Computed values

r²SCAN gives strontium ruthenium phosphide (SrRu2P2) [I4/mmm] a highest vibration at Γ, without the longitudinal shift of 386 cm⁻¹, a lowest optical vibration of 93 cm⁻¹ and a frequency of Sr in step with its own copies of 93 cm⁻¹.